Simulation summary

| Crystal | System | Theory | Remark | Result |
|---|---|---|---|---|
| a-Ga-Zn-O (cation ratio Ga:Zn = 1:1) | Ga atom (neighbours O at 1.82, 1.85 and 1.94 Å; H at 1.64 Å; nearest metal Ga at 2.92 Å; 1.64 Å from the defect) at an O vacancy holding one H (charge 0; as H on metal; the missing O was bonded to 2 Ga and 1 Zn; nearest metals Ga at 1.8 Å, Zn at 2.0 Å, Ga at 2.9 Å, Zn at 3.0 Å and Zn at 3.1 Å) | r²SCAN | a learned potential made the glass; this form is never the stable one in HSE06 | s-channel spin population in the atom's projector augmented-wave sphere 0.006 electrons; p-orbital spin population in the atom's PAW sphere 0.010 electrons; d-projected spin population within the atomic PAW sphere 0.001 electrons |
| a-InGaZnO4 | O atom (neighbours Ga at 1.89 Å (which has 4 O), In at 2.07 Å (5 O), In at 2.14 Å (4 O); 2.32 Å from the defect) at an O vacancy (charge +1; the missing O was bonded to 3 In and 1 Zn; nearest metals Zn at 1.8 Å, In at 2.0 Å, In at 2.3 Å, In at 2.5 Å and Ga at 3.6 Å) | r²SCAN | a learned potential made the glass; this form is never the stable one in HSE06 | s-channel spin population in the atom's projector augmented-wave sphere 0.008 electrons; p-orbital spin population in the atom's PAW sphere 0.070 electrons |
| amorphous In-Ga-Zn oxide (In:Ga:Zn = 1:2:1) | Ga atom (neighbours O at 1.83, 1.84, 1.89 and 1.92 Å; nearest metal Ga at 2.73 Å; 2.02 Å from the defect) at an O vacancy (charge +1; the missing O was bonded to 1 In and 2 Ga; nearest metals In at 1.7 Å, Ga at 2.0 Å, Ga at 2.0 Å, Ga at 3.6 Å and Ga at 3.8 Å) | r²SCAN | a learned potential made the glass; this form is never the stable one in HSE06 | s-channel spin population in the atom's projector augmented-wave sphere 0.003 electrons; p-orbital spin population in the atom's PAW sphere 0.006 electrons; d-projected spin population within the atomic PAW sphere 0.007 electrons |
| amorphous oxide with a metal composition of In:Ga:Zn = 2:1:1 | In atom (neighbours O at 2.11, 2.15, 2.21, 2.21 and 2.22 Å; nearest metal Ga at 3.13 Å; 2.25 Å from the defect) at an O vacancy (charge +1; the missing O was bonded to 3 In and 1 Zn; nearest metals In at 2.0 Å, Zn at 2.1 Å, In at 2.3 Å, In at 2.3 Å and In at 3.7 Å) | LAK on r2SCAN geometries | a learned potential made the glass; it may ionize in a larger cell; this form is never the stable one in HSE06 | s-channel spin population in the atom's projector augmented-wave sphere 0.019 electrons; p-orbital spin population in the atom's PAW sphere 0.015 electrons; d-projected spin population within the atomic PAW sphere 0.004 electrons |
| amorphous oxide with a metal composition of In:Ga:Zn = 1:3:2 | Ga atom (neighbours O at 1.81, 1.83, 1.87 and 1.90 Å; nearest metal Zn at 3.04 Å; 4.14 Å from the defect) at an O vacancy (charge +1; the missing O was bonded to 1 In, 1 Ga and 1 Zn; nearest metals Ga at 1.7 Å, Zn at 2.0 Å, In at 2.5 Å, Ga at 3.1 Å and In at 3.4 Å) | LAK on r2SCAN geometries | a learned potential made the glass; this form is never the stable one in HSE06 | s-channel spin population in the atom's projector augmented-wave sphere 0.003 electrons; p-orbital spin population in the atom's PAW sphere 0.005 electrons; d-projected spin population within the atomic PAW sphere 0.002 electrons |
| amorphous Ga2O3 | O atom (neighbours Ga at 1.78 Å (which has 4 O), Ga at 1.89 Å (4 O), Ga at 1.91 Å (4 O); 2.06 Å from the defect) at an O vacancy (charge +1; the missing O was bonded to 3 Ga; nearest metals Ga at 1.7 Å, Ga at 1.7 Å, Ga at 2.5 Å, Ga at 3.1 Å and Ga at 3.1 Å) | HSE06 on r2SCAN geometries | a learned potential made the glass; this form is never the stable one in HSE06 | s-channel spin population in the atom's projector augmented-wave sphere 0.007 electrons; p-orbital spin population in the atom's PAW sphere 0.045 electrons |
| amorphous oxide with a metal composition of In:Ga:Zn = 2:1:2 | O atom (neighbours Zn at 1.99 Å (which has 4 O), In at 2.10 Å (5 O), In at 2.17 Å (6 O), In at 2.18 Å (5 O); 2.84 Å from the defect) at an O vacancy (charge +1; the missing O was bonded to 2 In and 1 Zn; nearest metals In at 2.0 Å, In at 2.1 Å, Zn at 2.3 Å, Zn at 2.9 Å and Ga at 3.6 Å) | HSE06 on r2SCAN geometries | a learned potential made the glass; it may ionize in a larger cell; this form is never the stable one in HSE06 | s-channel spin population in the atom's projector augmented-wave sphere 0.008 electrons; p-orbital spin population in the atom's PAW sphere 0.035 electrons |
| amorphous Ga-Zn oxide (Ga:Zn = 1:2) | O atom (neighbours Zn at 1.92 Å (which has 4 O), Zn at 1.97 Å (4 O), Zn at 1.97 Å (4 O); 2.54 Å from the defect) at interstitial H (charge 0; as H on metal; nearest metals Zn at 1.8 Å, Zn at 1.8 Å, Zn at 2.0 Å, Zn at 2.6 Å and Ga at 2.8 Å) | LAK on r2SCAN geometries | a learned potential made the glass; the structure isn't a minimum in HSE06; this form is never the stable one in HSE06 | s-channel spin population in the atom's projector augmented-wave sphere 0.004 electrons; p-orbital spin population in the atom's PAW sphere 0.144 electrons |
| amorphous In-Ga-Zn oxide (In:Ga:Zn = 5:1:6) | In atom (neighbours O at 2.07, 2.09, 2.13, 2.21 and 2.39 Å; nearest metal In at 3.27 Å; 2.24 Å from the defect) at an O vacancy (charge +1; the missing O was bonded to 4 In; nearest metals In at 1.7 Å, In at 2.2 Å, In at 2.3 Å, In at 2.4 Å and Zn at 3.7 Å) | HSE06 on r2SCAN geometries | a learned potential made the glass; it may ionize in a larger cell; this form is never the stable one in HSE06 | s-channel spin population in the atom's projector augmented-wave sphere 0.016 electrons; p-orbital spin population in the atom's PAW sphere 0.004 electrons; d-projected spin population within the atomic PAW sphere 0.002 electrons |
| amorphous oxide with a metal composition of In:Ga:Zn = 1:1:4 | In atom (neighbours O at 2.10, 2.11, 2.12, 2.12 and 2.18 Å; nearest metal Zn at 2.98 Å; 4.72 Å from the defect) at an O vacancy (charge +1; the missing O was bonded to 4 Zn; nearest metals Zn at 1.8 Å, Zn at 1.9 Å, Zn at 2.0 Å, Zn at 3.0 Å and Zn at 3.3 Å) | LAK on r2SCAN geometries | a learned potential made the glass; it may ionize in a larger cell; this form is never the stable one in HSE06 | s-channel spin population in the atom's projector augmented-wave sphere 0.005 electrons; p-orbital spin population in the atom's PAW sphere 0.000 electrons; d-projected spin population within the atomic PAW sphere 0.001 electrons |
| amorphous oxide with a metal composition of In:Ga:Zn = 3:1:1 | Ga atom (neighbours O at 1.83, 1.83 and 1.92 Å; nearest metal In at 3.05 Å; 1.63 Å from the defect) with the most spin in its sphere at an O vacancy (charge +1; the missing O was bonded to 2 In, 1 Ga and 1 Zn; nearest metals Ga at 1.6 Å, In at 2.2 Å, In at 2.3 Å, Zn at 2.6 Å and Ga at 3.2 Å) | LAK on r2SCAN geometries | a learned potential made the glass; the structure isn't a minimum in HSE06; it may ionize in a larger cell; this form is never the stable one in HSE06 | s-channel spin population in the atom's projector augmented-wave sphere 0.119 electrons; p-orbital spin population in the atom's PAW sphere 0.103 electrons; d-projected spin population within the atomic PAW sphere 0.001 electrons |
| a-In-Ga-O (cation ratio In:Ga = 1:2) | O atom (neighbours Ga at 1.98 Å (which has 5 O), Ga at 2.03 Å (4 O), In at 2.23 Å (7 O), In at 2.27 Å (5 O); 2.59 Å from the defect) at an O vacancy (charge +1; the missing O was bonded to 3 Ga; nearest metals Ga at 1.8 Å, Ga at 2.0 Å, Ga at 2.2 Å, In at 3.3 Å and Ga at 3.4 Å) | HSE06 on r2SCAN geometries | a learned potential made the glass; this form is never the stable one in HSE06 | s-channel spin population in the atom's projector augmented-wave sphere 0.007 electrons; p-orbital spin population in the atom's PAW sphere 0.069 electrons |
| amorphous oxide with a metal composition of In:Ga:Zn = 2:3:1 | Ga atom (neighbours O at 1.88, 1.89 and 1.90 Å; nearest metal Ga at 3.02 Å; 2.08 Å from the defect) with the most spin in its sphere at an O vacancy holding two H (charge +1; as H2; the missing O was bonded to 1 In, 2 Ga and 1 Zn; nearest metals Ga at 2.1 Å, Ga at 2.3 Å, In at 2.4 Å, Zn at 2.8 Å and Ga at 3.4 Å) | HSE06 on r2SCAN geometries | a learned potential made the glass; this form is never the stable one in HSE06 | s-channel spin population in the atom's projector augmented-wave sphere 0.128 electrons; p-orbital spin population in the atom's PAW sphere 0.109 electrons; d-projected spin population within the atomic PAW sphere 0.006 electrons |
| amorphous In-Ga-Zn oxide (In:Ga:Zn = 1:1:2) | O atom (neighbours Ga at 1.87 Å (which has 4 O), Zn at 1.93 Å (4 O), In at 2.06 Å (3 O); 3.46 Å from the defect) at an O vacancy (charge +1; the missing O was bonded to 1 In, 1 Ga and 2 Zn; nearest metals In at 1.8 Å, Zn at 2.4 Å, Zn at 2.4 Å, Ga at 2.7 Å and Zn at 3.4 Å) | HSE06 on r2SCAN geometries | a learned potential made the glass; this form is never the stable one in HSE06 | s-channel spin population in the atom's projector augmented-wave sphere 0.004 electrons; p-orbital spin population in the atom's PAW sphere 0.061 electrons |
| amorphous oxide with a metal composition of In:Ga:Zn = 4:2:3 | O atom (neighbours Ga at 1.83 Å (which has 3 O), Zn at 2.17 Å (4 O), In at 2.21 Å (5 O), In at 2.22 Å (6 O); 3.08 Å from the defect) at an O vacancy (charge +1; the missing O was bonded to 1 In, 1 Ga and 2 Zn; nearest metals Ga at 1.7 Å, Zn at 2.1 Å, Zn at 2.2 Å, In at 2.4 Å and Zn at 3.5 Å) | HSE06 on r2SCAN geometries | a learned potential made the glass; this form is never the stable one in HSE06 | s-channel spin population in the atom's projector augmented-wave sphere 0.004 electrons; p-orbital spin population in the atom's PAW sphere 0.054 electrons |
| a-Ga-Zn-O (cation ratio Ga:Zn = 2:1) | Ga atom (neighbours O at 1.81, 1.85, 1.88 and 1.94 Å; nearest metal Ga at 2.79 Å; 4.61 Å from the defect) at an O vacancy holding one H (charge 0; as H on metal; the missing O was bonded to 2 Ga and 1 Zn; nearest metals Zn at 1.9 Å, Ga at 2.0 Å, Ga at 2.5 Å, Ga at 2.7 Å and Ga at 3.2 Å) | r²SCAN | a learned potential made the glass; this form is never the stable one in HSE06 | s-channel spin population in the atom's projector augmented-wave sphere 0.001 electrons; p-orbital spin population in the atom's PAW sphere 0.000 electrons; d-projected spin population within the atomic PAW sphere 0.001 electrons |
| a-In-Zn-O (cation ratio In:Zn = 5:1) | In atom (neighbours O at 2.11, 2.19, 2.19, 2.25, 2.30 and 2.44 Å; nearest metal In at 3.38 Å; 4.67 Å from the defect) at an O vacancy (charge +1; the missing O was bonded to 3 In; nearest metals In at 2.0 Å, In at 2.0 Å, In at 2.3 Å, Zn at 3.4 Å and Zn at 3.5 Å) | HSE06 on r2SCAN geometries | a learned potential made the glass; it may ionize in a larger cell; this form is never the stable one in HSE06 | s-channel spin population in the atom's projector augmented-wave sphere 0.004 electrons; p-orbital spin population in the atom's PAW sphere 0.001 electrons; d-projected spin population within the atomic PAW sphere 0.000 electrons |
| amorphous In-Ga oxide (In:Ga = 1:1) | O atom (neighbours Ga at 1.87 Å (which has 3 O), Ga at 1.94 Å (4 O), In at 2.04 Å (4 O); 2.58 Å from the defect) at an O vacancy (charge +1; the missing O was bonded to 1 In and 2 Ga; nearest metals Ga at 1.8 Å, Ga at 1.9 Å, In at 2.3 Å, In at 3.5 Å and Ga at 3.6 Å) | r²SCAN | a learned potential made the glass; this form is never the stable one in HSE06 | s-channel spin population in the atom's projector augmented-wave sphere 0.006 electrons; p-orbital spin population in the atom's PAW sphere 0.058 electrons |
| a-Ga-Zn-O (cation ratio Ga:Zn = 1:5) | O atom (neighbours Ga at 1.84 Å (which has 3 O), Ga at 1.85 Å (4 O), Zn at 1.99 Å (4 O), Zn at 2.47 Å (5 O); 2.96 Å from the defect) at an O vacancy (charge +1; the missing O was bonded to 2 Ga and 1 Zn; nearest metals Ga at 1.6 Å, Ga at 1.9 Å, Zn at 2.2 Å, Zn at 3.0 Å and Zn at 3.4 Å) | r²SCAN | a learned potential made the glass; the structure isn't a minimum in HSE06; this form is never the stable one in HSE06 | s-channel spin population in the atom's projector augmented-wave sphere 0.003 electrons; p-orbital spin population in the atom's PAW sphere 0.050 electrons |
| amorphous oxide with a metal composition of In:Ga:Zn = 2:1:3 | In atom (neighbours O at 2.08, 2.10, 2.14, 2.16 and 2.16 Å; nearest metal Zn at 2.93 Å; 5.45 Å from the defect) at an O vacancy (charge +1; the missing O was bonded to 2 In and 2 Zn; nearest metals In at 1.8 Å, Zn at 1.8 Å, Zn at 2.4 Å, In at 2.4 Å and Zn at 3.7 Å) | HSE06 on r2SCAN geometries | a learned potential made the glass; it may ionize in a larger cell; this form is never the stable one in HSE06 | s-channel spin population in the atom's projector augmented-wave sphere 0.002 electrons; p-orbital spin population in the atom's PAW sphere 0.002 electrons; d-projected spin population within the atomic PAW sphere 0.001 electrons |
| amorphous oxide with a metal composition of In:Ga:Zn = 1:3:6 | Ga atom (neighbours O at 1.85, 1.88, 1.92 and 2.02 Å; H at 1.85 Å; nearest metal Zn at 2.86 Å; 1.85 Å from the defect) at an O vacancy holding one H (charge 0; as H on metal; the missing O was bonded to 1 In, 1 Ga and 2 Zn; nearest metals Zn at 1.7 Å, Zn at 1.9 Å, Ga at 2.2 Å, In at 2.3 Å and Zn at 2.8 Å) | r²SCAN | a learned potential made the glass; it may ionize in a larger cell; this form is never the stable one in HSE06 | s-channel spin population in the atom's projector augmented-wave sphere 0.011 electrons; p-orbital spin population in the atom's PAW sphere 0.019 electrons; d-projected spin population within the atomic PAW sphere 0.005 electrons |